wurtzite gallium mononitride (P6_3mc), manganese atom occupying a gallium lattice site next to interstitial beryllium (Mn_Ga–Be_i), charge +2, spin 2, about Cs symmetry, nucleus: Ga with 4 N at 1.94 to 1.95 Å, 3.18 Å from the atom with the most spin, mean of 2 alike | r2SCAN on HSE06 geometries (remark: the isotropic part lacks core polarization; in a test radical the isotropic part was over 25% off the all-electron value) | Fermi contact term for ⁶⁹Ga: 17.0 MHz | anisotropic part (A∥ − a_iso)/2 of the ⁶⁹Ga hyperfine interaction: 1.09 MHz